Task: estimate the MS2 result for Liᵢ× in GeSi (P6₃mc) (supercell of 32 atoms, under silicon-rich conditions) (remark: doubtful: it includes the strain energy of another functional's geometry).
Answer: E_form 0.5 eV

Task: estimate the PBE result for a MnP-type NiSi(001) slab (14.0 Å slab).
Answer: surface energy σ 1.9 J/m²

Q: What does PBE give for a neutral N interstitial in AlB2-type TaB2 (P6/mmm) (under +0.75% of biaxial strain in the (0001) plane, 24-atom cell, B-rich)?
A: The E_form is 4.3 eV.

Task: estimate the LDA result for Sb₄Se₃Te₃ (C2/m) (remark: doubtful: it includes the strain energy of another functional's geometry).
Answer: ΔEf -0.2 eV/atom

Task: estimate the r2SCAN result for the (11-20) surface of Cs2O (R-3m) (8.5 Å film).
Answer: conduction band minimum below the vacuum level 1.1 eV
Measurements on Cs2O (R-3m) find an electron affinity of 0.6 eV.

Q: What does MACE-MPA-0 (machine-learned potential) give for GeNi₂Si (Pmm2)?
A: The compression modulus is 157 GPa.

Task: estimate the r2SCAN result for AlInB2N4 (Cm) (remark: doubtful: the cell and its end members may not have kept one structure).
Answer: mixing energy relative to AlBN₂ and InBN₂ in the Cm structure 23.62 meV/atom

Task: estimate the HSEsol result for an As₂Cd₂Sr(0001) slab (P-3m1) (22.0 Å slab).
Answer: calculated smallest direct gap 0.956 eV

Q: What does r2SCAN+rVV10 give for a Hf₂N₃Nb(001) slab (Cmcm) (8.9 Å slab) (remark: doubtful: it includes the strain energy of another functional's geometry)?
A: The surface energy σ is 1.7 J/m².

Q: What does MACE-MPA-0 (machine-learned potential) give for a rock-salt NiO(110) slab (5.8 Å slab) (remark: not the ground state)?
A: The surface energy σ is 2.0 J/m².

Task: estimate the PET-OMAD-S (machine-learned potential) result for PbSnSSe (R3m).
Answer: elastic modulus C44 44.82 GPa, ν_VRH 0.297, polycrystalline longitudinal sound velocity 3.499 km s⁻¹, polycrystalline transverse sound velocity 1.878 km s⁻¹ and θD from the mean sound velocity 210.8 K

Task: estimate the PET-MAD-S 1.6+D3(BJ) (machine-learned potential) result for 3R-MoSSe (R3m).
Answer: compression modulus 46 GPa

Task: estimate the PBE result for a sheet of orthorhombic GeS (Pnma) (2 layers) (remark: doubtful).
Answer: electron band mass 0.39 m0

Task: estimate the PBEsol result for the (010) surface of HgZn3S4 (Cm) (7.7 Å film).
Answer: conduction band minimum below the vacuum level 4.1 eV

Q: What does HSE03 give for an Al₂AsP(11-20) slab (R3m) (9.9 Å slab)?
A: The calculated smallest direct gap is 1.669 eV.

Task: estimate the PBEsol result for Alᵢ× in AlGa₅Sb₆ (P3m1) (36-atom supercell, referenced to the pure elements).
Answer: E_form 1.8 eV

Q: What does rev-vdW-DF2 give for MoSe₂TaTe₂ (P-6m2)?
A: The density of states within about 0.4 eV of the Fermi energy is 0.487 states/eV per atom.

Q: What does r2SCAN give for the (010) surface of TaNbC2 (R-3m) (9.4 Å film)?
A: The surface energy σ is 3.3 J/m².

Task: estimate the PBEsol result for the (010) surface of AlGa3As4 (Cm) (7.9 Å film).
Answer: conduction band minimum below the vacuum level 3.8 eV

Q: What does r2SCAN give for HfTi2VO8 (P-1) (remark: doubtful: it includes the strain energy of another functional's geometry)?
A: The ΔEf is -3.3 eV/atom.

Q: What does PBE give for a C₂SiTi(10-10) slab (P6₃mc) (5.5 Å slab)?
A: The E_vac − E_VBM is 3.3 eV.

Task: estimate the LDA result for As_Se in Mg₆S₅Se (P3m1) (1 of 4 replaced).
Answer: substitution energy 2.8 eV

Task: estimate the r2SCAN result for a (11-20)-oriented film of CHfW (thickness ~8 Å, Ta replacing the outermost Hf atoms).
Answer: work function 3.8 eV

Q: What does MACE-MPA-0 (machine-learned potential) give for ScZnInO4 (R3m)?
A: The V/N is 13 Å^3/atom.

Task: estimate the PBE+rVV10L result for O₃SiZn (C2/m) (remark: doubtful: it includes the strain energy of another functional's geometry).
Answer: ΔEf -2.1 eV/atom
As measured, O3SiZn (orthorhombic, Pbca) has a formation enthalpy of -1232 kJ/mol.

Q: What does PBE give for an O₂Sn(0001) slab (P3₂21) (6.4 Å slab)?
A: The avg. NN distance rNN is 2.000 Å, the slab thickness between the outermost nuclei is 2.993 Å and the closest atom–atom distance is 1.948 Å.

Q: What does PBEsol+D3 give for a 2D slab of Ga₂STe (R3m) (1-layer slab) (remark: doubtful)?
A: The E_vac − E_VBM is 5.5 eV.

Task: estimate the LDA result for Cd substituting for Ga (site 1 of 2) in GaSe (P-6m2) (1 in 16) (remark: doubtful).
Answer: total spin moment ms of the cell 0.000 μB and maximum local spin moment 0.000 μB

Q: What does HSE06 give for Be₂IP (R3m)?
A: The calculated smallest direct gap is 3.257 eV.

Q: What does PBE+D3 give for GaIn₃O₆ (R3)?
A: The V/N is 12 Å^3/atom.

Q: What does r2SCAN give for N_O (site 3 of 6) in CuO₂Zn (P3m1) (1 of 18 replaced)?
A: The substitution energy is 4.0 eV.

Q: What does PBEsol give for the (001) surface of FeB-type YPt (Pnma) (11.0 Å film)?
A: The work function is 3.3 eV.